Relaxed structures from a DFT study of the reaction O-H* + GeCl4 + NMe3 → O-GeCl3* + NMe3·HCl (first ligand exchange) on α-cristobalite SiO2(101) with 4.9 single silanols per nm²

They can include metastable forms, forms that only their symmetry keeps from distorting, and reference structures, such as a clean host or a free molecule. Many lattices were held, and may come from another functional. Learned potentials proposed many of the starting structures, and made any amorphous part.

A slab (3 C, 4 Cl, 1 Ge, 25 H, 1 N, 64 O and 32 Si atoms), relaxed in r2SCAN+rVV10 with the first 40 atoms held:
130
Lattice="12.8567 0 0 -2.0524 12.6918 0 0 0 25" pbc="T T F"
H 7.08 2.814 6
H 3.353 5.987 6
H -0.375 9.16 6
H 8.755 12.333 6
H 1.73 0.184 6.474
H 10.859 3.357 6.474
H 7.132 6.53 6.474
H 3.405 9.703 6.474
O 5.86 1.102 7.332
O 2.133 4.275 7.332
O 11.262 7.448 7.332
O 7.535 10.621 7.332
Si 6.589 2.542 7.355
Si 2.862 5.715 7.355
Si -0.866 8.888 7.355
Si 8.264 12.061 7.355
Si 2.254 0.294 7.843
O 9.266 0.518 7.774
Si 11.383 3.467 7.843
O 5.539 3.691 7.774
Si 7.656 6.64 7.843
O 1.812 6.864 7.774
Si 3.929 9.813 7.843
O 10.942 10.037 7.774
O 0 2.816 7.898
O 9.129 5.989 7.898
O 5.402 9.162 7.898
O 1.675 12.335 7.898
Si 5.232 0.017 8.345
O 2.383 1.84 8.29
Si 1.505 3.19 8.345
O 11.512 5.013 8.29
Si 10.634 6.363 8.345
O 7.785 8.186 8.29
Si 6.907 9.536 8.345
O 4.058 11.358 8.29
O 7.806 2.577 8.414
O 4.078 5.75 8.414
O 0.351 8.923 8.414
O 9.48 12.096 8.414
Si 1.65 8.065 8.847
Si 9.106 1.719 8.854
O 10.408 2.675 8.866
Si 5.377 4.894 8.85
O 6.682 5.846 8.868
O 2.954 9.019 8.868
Si 10.782 11.239 8.853
O -0.772 12.195 8.866
O 5.251 0.659 9.828
O 1.548 3.84 9.819
O 10.637 6.985 9.838
O 6.941 10.169 9.826
O 5.166 4.32 10.347
O 1.428 7.474 10.333
O 8.921 1.141 10.352
O 10.601 10.672 10.355
O 0.094 2.156 11.203
Si 4.612 0.396 11.282
Si 0.869 3.577 11.251
O 9.203 5.35 11.317
Si 9.998 6.763 11.304
O 5.51 8.497 11.265
Si 6.291 9.914 11.276
O 1.798 11.66 11.256
O -0.156 4.774 11.589
O 5.258 11.116 11.596
O 3.585 1.589 11.652
O 9.004 7.986 11.656
Si 9.411 1.345 11.884
Si 5.661 4.521 11.874
Si 1.953 7.661 11.851
Si -1.752 10.883 11.882
O 3.422 7.017 12.022
O 10.891 0.746 12.117
O 7.119 3.869 12.089
O -0.285 10.251 12.105
O 2.091 9.221 12.241
O 9.506 2.909 12.276
O 5.787 6.073 12.293
O -1.624 12.451 12.258
O 5.786 0.423 12.398
Si 12.436 1.128 12.354
O 2.023 3.589 12.387
Si 8.65 4.275 12.401
O 11.182 6.758 12.409
Si 4.945 7.459 12.378
O 7.453 9.956 12.396
Si 1.263 10.603 12.371
Si 5.05 12.238 12.742
O 8.381 0.531 12.831
Si 3.345 2.74 12.765
O 4.613 3.743 12.839
Si -0.356 5.888 12.752
O 0.918 6.886 12.826
Si 8.792 9.128 12.795
O 10.06 10.125 12.849
O -0.203 1.846 13.806
O 5.115 8.153 13.825
O 8.728 4.886 13.903
O 1.466 11.24 13.854
H 0.697 1.792 14.161
O 2.985 2.102 14.219
H -0.45 4.203 14.215
O -0.612 5.155 14.18
H 9.59 5.164 14.234
H 2.379 11.284 14.173
O 4.715 11.511 14.166
O 8.618 8.491 14.273
H 5.061 10.615 14.281
H 7.773 8.054 14.426
H 3.09 5.551 14.463
H 3.515 1.37 14.556
H 4.779 7.576 14.633
H 5.354 5.02 15.028
Cl 6.783 2.271 15.16
H 2.27 6.91 15.248
C 2.987 6.101 15.401
N 4.286 6.656 15.791
C 5.275 5.589 15.955
H 2.593 5.418 16.168
H 6.252 6.021 16.185
Cl 4.558 0.039 16.581
H 4.994 4.899 16.765
H 3.456 8.27 16.837
Ge 6.398 1.078 16.853
C 4.168 7.46 17.005
Cl 5.909 12.404 17.229
H 5.14 7.893 17.252
H 3.823 6.858 17.859
Cl 6.182 2.344 18.543

A slab (3 Cl, 1 Ge, 15 H, 64 O and 32 Si atoms), relaxed in r2SCAN+rVV10 with the first 40 atoms held:
115
Lattice="12.8567 0 0 -2.0524 12.6918 0 0 0 25" pbc="T T F"
H 7.08 2.814 6
H 3.353 5.987 6
H -0.375 9.16 6
H 8.755 12.333 6
H 1.73 0.184 6.474
H 10.859 3.357 6.474
H 7.132 6.53 6.474
H 3.405 9.703 6.474
O 5.86 1.102 7.332
O 2.133 4.275 7.332
O 11.262 7.448 7.332
O 7.535 10.621 7.332
Si 6.589 2.542 7.355
Si 2.862 5.715 7.355
Si -0.866 8.888 7.355
Si 8.264 12.061 7.355
Si 2.254 0.295 7.843
O 9.267 0.518 7.774
Si 11.383 3.467 7.843
O 5.539 3.691 7.774
Si 7.656 6.64 7.843
O 1.812 6.864 7.774
Si 3.929 9.813 7.843
O 10.941 10.037 7.774
O 0 2.816 7.898
O 9.129 5.989 7.898
O 5.402 9.162 7.898
O 1.675 12.335 7.898
Si 5.232 0.017 8.345
O 2.383 1.84 8.29
Si 1.505 3.19 8.345
O 11.512 5.013 8.29
Si 10.634 6.363 8.345
O 7.785 8.186 8.29
Si 6.907 9.536 8.345
O 4.058 11.358 8.29
O 7.806 2.577 8.414
O 4.078 5.75 8.414
O 0.351 8.923 8.414
O 9.481 12.096 8.414
Si 10.775 11.238 8.849
Si 9.107 1.719 8.854
O 10.409 2.676 8.864
Si 5.379 4.893 8.853
O 6.681 5.849 8.865
Si 1.651 8.065 8.853
O 2.953 9.022 8.867
O -0.772 12.187 8.868
O 5.249 0.641 9.838
O 1.529 3.83 9.824
O 10.67 7.011 9.819
O 6.927 10.18 9.822
O 10.528 10.662 10.337
O 8.93 1.149 10.354
O 5.191 4.323 10.354
O 1.461 7.486 10.352
O 0.115 2.129 11.241
O 9.221 5.322 11.208
O 5.466 8.511 11.223
Si 4.609 0.404 11.299
Si 0.869 3.563 11.266
Si 9.993 6.745 11.254
Si 6.257 9.927 11.264
O 1.739 11.691 11.264
O -0.166 4.757 11.606
O 8.96 7.937 11.59
O 5.242 11.129 11.614
O 3.601 1.618 11.652
Si 9.409 1.357 11.89
Si 5.679 4.539 11.885
Si 1.93 7.682 11.891
Si 11.034 10.834 11.862
O -0.351 10.183 12.004
O 10.883 0.745 12.134
O 7.151 3.928 12.125
O 3.408 7.091 12.139
O 9.53 2.923 12.273
O 5.794 6.105 12.265
O 2.025 9.25 12.283
Si 1.168 10.613 12.321
O -1.666 12.389 12.274
O 5.766 0.396 12.425
Si 12.435 1.095 12.38
O 2.034 3.606 12.387
Si 8.699 4.302 12.364
O 11.151 6.763 12.385
Si 4.955 7.479 12.372
O 7.421 9.928 12.387
Si -0.393 5.889 12.745
Si 8.732 9.053 12.745
O 8.352 0.583 12.83
Si 3.361 2.767 12.771
O 4.635 3.759 12.844
O 0.884 6.882 12.832
O 10.008 10.045 12.832
Si 5.054 12.242 12.784
O -0.183 1.782 13.839
O 8.923 5.021 13.812
O 5.17 8.181 13.828
O 1.314 11.326 13.78
H 0.723 1.745 14.178
O 2.981 2.123 14.216
H 9.823 4.964 14.166
O -0.752 5.177 14.165
H 6.079 8.184 14.162
O 8.388 8.317 14.156
O 4.879 11.54 14.23
H -0.369 4.309 14.338
H 8.701 7.41 14.267
H 4.836 10.577 14.264
H 3.579 1.5 14.643
Ge 1.216 10.779 15.428
Cl 2.565 9.193 15.775
Cl -0.767 10.17 15.833
Cl 1.727 12.47 16.6

A slab (3 Cl, 1 Ge, 15 H, 64 O and 32 Si atoms), relaxed in r2SCAN+rVV10 with the first 40 atoms held:
115
Lattice="12.8567 0 0 -2.0524 12.6918 0 0 0 25" pbc="T T F"
H 7.08 2.814 6
H 3.353 5.987 6
H -0.375 9.16 6
H 8.755 12.333 6
H 1.73 0.184 6.474
H 10.859 3.357 6.474
H 7.132 6.53 6.474
H 3.405 9.703 6.474
O 5.86 1.102 7.332
O 2.133 4.275 7.332
O 11.262 7.448 7.332
O 7.535 10.621 7.332
Si 6.589 2.542 7.355
Si 2.862 5.715 7.355
Si -0.866 8.888 7.355
Si 8.264 12.061 7.355
Si 2.254 0.295 7.843
O 9.267 0.518 7.774
Si 11.383 3.467 7.843
O 5.539 3.691 7.774
Si 7.656 6.64 7.843
O 1.812 6.864 7.774
Si 3.929 9.813 7.843
O 10.941 10.037 7.774
O 0 2.816 7.898
O 9.129 5.989 7.898
O 5.402 9.162 7.898
O 1.675 12.335 7.898
Si 5.232 0.017 8.345
O 2.383 1.84 8.29
Si 1.505 3.19 8.345
O 11.512 5.013 8.29
Si 10.634 6.363 8.345
O 7.785 8.186 8.29
Si 6.907 9.536 8.345
O 4.058 11.358 8.29
O 7.806 2.577 8.414
O 4.078 5.75 8.414
O 0.351 8.923 8.414
O 9.481 12.096 8.414
Si 10.775 11.238 8.849
Si 9.107 1.72 8.852
O 10.409 2.675 8.864
Si 5.38 4.894 8.852
O 6.682 5.85 8.865
Si 1.651 8.066 8.852
O 2.953 9.021 8.867
O -0.772 12.186 8.869
O 5.247 0.621 9.846
O 1.538 3.82 9.83
O 10.675 7.012 9.819
O 6.93 10.182 9.821
O 8.916 1.15 10.349
O 1.452 7.49 10.35
O 10.525 10.659 10.336
O 5.198 4.328 10.354
O 0.124 2.103 11.226
O 9.234 5.315 11.204
O 5.475 8.509 11.218
Si 4.618 0.386 11.314
Si 0.879 3.536 11.271
Si 10.006 6.738 11.255
Si 6.265 9.924 11.264
O 1.753 11.671 11.308
O -0.166 4.72 11.614
O 8.973 7.927 11.598
O 5.251 11.128 11.617
O 3.615 1.607 11.655
Si 9.412 1.353 11.879
Si 5.692 4.544 11.883
Si 1.933 7.665 11.886
Si 11.033 10.822 11.86
O -0.355 10.164 12.001
O 10.882 0.724 12.093
O 7.163 3.928 12.121
O 3.416 7.075 12.103
O 9.544 2.917 12.267
O 5.807 6.109 12.27
O 2.022 9.226 12.307
Si 1.161 10.587 12.348
O -1.664 12.376 12.277
O 5.778 0.385 12.438
Si 12.429 1.077 12.363
O 2.033 3.565 12.405
Si 8.712 4.296 12.359
O 11.169 6.748 12.381
Si 4.954 7.477 12.362
O 7.43 9.92 12.385
Si -0.383 5.863 12.744
O 8.362 0.588 12.831
Si 3.382 2.755 12.777
O 4.644 3.764 12.836
O 0.905 6.838 12.821
Si 8.736 9.042 12.751
O 10.013 10.035 12.839
Si 5.073 12.239 12.791
O -0.224 1.78 13.82
O 8.937 5.011 13.809
O 5.129 8.188 13.819
O 1.271 11.28 13.82
O 3.071 2.106 14.237
H 9.838 4.957 14.163
O -0.743 5.164 14.171
H 6.028 8.195 14.18
O 8.387 8.309 14.161
O 4.942 11.539 14.241
H 0.627 1.623 14.251
H -0.371 4.289 14.338
H 8.701 7.403 14.277
H 4.801 10.586 14.269
H 3.765 1.59 14.657
Ge 0.685 10.863 15.406
Cl 0.398 8.776 15.573
Cl -1.149 11.868 15.739
Cl 2.14 11.564 16.763

A slab (3 Cl, 1 Ge, 15 H, 64 O and 32 Si atoms), relaxed in r2SCAN+rVV10 with the first 40 atoms held:
115
Lattice="12.8567 0 0 -2.0524 12.6918 0 0 0 25" pbc="T T F"
H 7.08 2.814 6
H 3.353 5.987 6
H -0.375 9.16 6
H 8.755 12.333 6
H 1.73 0.184 6.474
H 10.859 3.357 6.474
H 7.132 6.53 6.474
H 3.405 9.703 6.474
O 5.86 1.102 7.332
O 2.133 4.275 7.332
O 11.262 7.448 7.332
O 7.535 10.621 7.332
Si 6.589 2.542 7.355
Si 2.862 5.715 7.355
Si -0.866 8.888 7.355
Si 8.264 12.061 7.355
Si 2.254 0.294 7.843
O 9.266 0.518 7.774
Si 11.383 3.467 7.843
O 5.539 3.691 7.774
Si 7.656 6.64 7.843
O 1.812 6.864 7.774
Si 3.929 9.813 7.843
O 10.942 10.037 7.774
O 0 2.816 7.898
O 9.129 5.989 7.898
O 5.402 9.162 7.898
O 1.675 12.335 7.898
Si 5.232 0.017 8.345
O 2.383 1.84 8.29
Si 1.505 3.19 8.345
O 11.512 5.013 8.29
Si 10.634 6.363 8.345
O 7.785 8.186 8.29
Si 6.907 9.536 8.345
O 4.058 11.358 8.29
O 7.806 2.577 8.414
O 4.078 5.75 8.414
O 0.351 8.923 8.414
O 9.48 12.096 8.414
Si 10.775 11.238 8.849
Si 9.108 1.719 8.855
O 10.409 2.676 8.865
Si 5.379 4.893 8.853
O 6.681 5.849 8.866
Si 1.651 8.065 8.853
O 2.953 9.023 8.868
O -0.772 12.187 8.869
O 5.253 0.642 9.837
O 1.526 3.828 9.826
O 10.671 7.011 9.82
O 6.927 10.182 9.822
O 10.527 10.663 10.337
O 8.93 1.149 10.355
O 5.19 4.321 10.353
O 1.465 7.483 10.351
O 0.115 2.127 11.247
O 9.226 5.319 11.208
O 5.471 8.509 11.221
Si 4.611 0.404 11.297
Si 0.869 3.562 11.271
Si 9.996 6.743 11.254
Si 6.26 9.926 11.264
O 1.739 11.692 11.257
O 3.603 1.618 11.649
O -0.164 4.756 11.616
O 8.961 7.935 11.589
O 5.243 11.126 11.619
Si 9.41 1.355 11.891
Si 5.682 4.535 11.883
Si 1.935 7.681 11.889
Si 11.035 10.832 11.862
O -0.349 10.182 11.999
O 10.883 0.74 12.134
O 7.154 3.923 12.12
O 3.413 7.091 12.142
O 9.533 2.92 12.276
O 5.798 6.101 12.26
O 2.03 9.25 12.273
Si 1.171 10.612 12.313
O -1.665 12.386 12.276
O 5.766 0.394 12.425
Si 12.435 1.092 12.384
O 2.036 3.603 12.389
Si 8.701 4.299 12.362
O 11.153 6.766 12.385
Si 4.961 7.477 12.37
O 7.425 9.927 12.386
Si -0.39 5.894 12.75
Si 8.734 9.051 12.744
O 8.352 0.581 12.83
Si 3.364 2.764 12.771
O 4.638 3.757 12.843
O 0.888 6.885 12.831
O 10.012 10.04 12.832
Si 5.054 12.242 12.787
O -0.188 1.771 13.846
O 8.919 5.019 13.812
O 5.185 8.173 13.827
O 1.32 11.321 13.774
H 0.717 1.733 14.187
O 2.991 2.117 14.216
H 9.817 4.961 14.171
O -0.751 5.198 14.177
H 6.096 8.172 14.157
O 8.389 8.315 14.155
O 4.874 11.546 14.235
H 8.704 7.409 14.267
H 4.854 10.582 14.278
H -0.346 4.345 14.374
H 3.584 1.482 14.631
Ge 1.231 10.746 15.413
Cl 2.61 9.184 15.745
Cl -0.74 10.083 15.795
Cl 1.704 12.431 16.609

A slab (3 Cl, 1 Ge, 15 H, 64 O and 32 Si atoms), relaxed in r2SCAN+rVV10 with the first 40 atoms held:
115
Lattice="12.8567 0 0 -2.0524 12.6918 0 0 0 25" pbc="T T F"
H 7.08 2.814 6
H 3.353 5.987 6
H -0.375 9.16 6
H 8.755 12.333 6
H 1.73 0.184 6.474
H 10.859 3.357 6.474
H 7.132 6.53 6.474
H 3.405 9.703 6.474
O 5.86 1.102 7.332
O 2.133 4.275 7.332
O 11.262 7.448 7.332
O 7.535 10.621 7.332
Si 6.589 2.542 7.355
Si 2.862 5.715 7.355
Si -0.866 8.888 7.355
Si 8.264 12.061 7.355
Si 2.254 0.295 7.843
O 9.267 0.518 7.774
Si 11.383 3.467 7.843
O 5.539 3.691 7.774
Si 7.656 6.64 7.843
O 1.812 6.864 7.774
Si 3.929 9.813 7.843
O 10.941 10.037 7.774
O 0 2.816 7.898
O 9.129 5.989 7.898
O 5.402 9.162 7.898
O 1.675 12.335 7.898
Si 5.232 0.017 8.345
O 2.383 1.84 8.29
Si 1.505 3.19 8.345
O 11.512 5.013 8.29
Si 10.634 6.363 8.345
O 7.785 8.186 8.29
Si 6.907 9.536 8.345
O 4.058 11.358 8.29
O 7.806 2.577 8.414
O 4.078 5.75 8.414
O 0.351 8.923 8.414
O 9.481 12.096 8.414
Si 9.107 1.722 8.848
Si 5.374 4.891 8.846
O 10.41 2.676 8.867
O 6.682 5.842 8.868
Si 1.652 8.066 8.857
O 2.955 9.023 8.865
Si 10.776 11.239 8.85
O -0.771 12.188 8.868
O 5.27 0.646 9.829
O 1.548 3.819 9.83
O 10.68 6.978 9.836
O 6.916 10.168 9.833
O 5.144 4.286 10.325
O 10.527 10.686 10.346
O 8.924 1.159 10.351
O 1.476 7.503 10.36
O 0.149 2.092 11.219
Si 4.631 0.364 11.279
Si 0.903 3.527 11.276
O 9.233 5.324 11.27
Si 10.055 6.722 11.298
O 5.563 8.464 11.298
Si 6.315 9.894 11.305
O 1.81 11.634 11.251
O 3.595 1.551 11.636
O -0.131 4.707 11.644
O 9.045 7.931 11.642
O 5.284 11.081 11.69
Si 5.696 4.466 11.833
Si 9.445 1.35 11.87
Si 1.981 7.674 11.894
O -0.295 10.178 11.929
Si 11.092 10.829 11.855
O 7.163 3.8 11.966
O 10.912 0.711 12.07
O 3.458 7.053 12.083
O 5.837 6.019 12.229
O 9.559 2.904 12.305
Si 8.669 4.254 12.337
O 2.076 9.229 12.328
Si 1.214 10.587 12.346
O -1.613 12.383 12.304
O 5.805 0.396 12.392
Si 12.454 1.072 12.356
O 2.061 3.513 12.408
O 11.219 6.7 12.417
Si 5.003 7.399 12.394
O 7.511 9.939 12.39
O 8.405 0.574 12.83
Si 3.406 2.697 12.765
O 4.685 3.681 12.828
Si -0.307 5.847 12.793
O 0.947 6.863 12.829
Si 8.811 9.062 12.777
Si 5.09 12.262 12.768
O 10.093 10.047 12.855
O -0.258 1.787 13.818
O 8.771 4.989 13.79
O 1.312 11.233 13.832
O 5.161 7.983 13.893
H 0.897 12.09 13.98
H 0.623 1.8 14.212
O 3.132 1.994 14.213
O -0.466 5.156 14.247
H 6.056 8.155 14.214
O 8.46 8.366 14.203
O 4.905 11.601 14.244
H -0.591 4.201 14.258
H 8.858 7.504 14.377
H 8.708 4.444 14.578
H 3.888 1.897 14.804
Cl 6.263 1.723 15.563
Ge 4.7 12.333 15.8
Cl 3.137 11.38 16.83
Cl 6.51 12.199 16.877
